DFT results

formula; space group; case; theory; magnetic moment of Re (on the site nearest the fault plane) [μB]; magnetic moment of Re (far from the fault) [μB]
gold; Fm-3m; Re_Au at the unstable stacking fault along the 1/6[11-2] slip path on (111); DFT (r2SCAN); 2.24; 2.06